1. orthorhombic perovskite rubidium niobate: r2SCAN ρ_calc 5.45 g cm⁻³, energy above the convex hull of competing phases 28 meV per atom, crystal binding energy relative to isolated atoms 5.84 eV per atom
2. matlockite-type calcium hydride chloride: rev-vdW-DF2 ρ_calc 2.59 g cm⁻³, energy above the convex hull of competing phases -39 meV per atom [experimental value: density 2.45 g/cm³ (PbClF type, 298 K)]
3. KVO₃ (potassium metavanadate) (No. 57): r2SCAN ρ_calc 2.93 g cm⁻³, energy above the convex hull of competing phases -19 meV per atom, crystal binding energy relative to isolated atoms 5.35 eV per atom [experimental value: density 2.848 g/cm³ (orthorhombic, calculated from measured cell, X-ray density)]
4. Mg2NiH4 (C2/c): r²SCAN+rVV10 ρ_calc 2.80 g cm⁻³, energy above the convex hull of competing phases -53 meV per atom, crystal binding energy relative to isolated atoms 2.86 eV per atom [experimental value: density 2.72 g/cm³]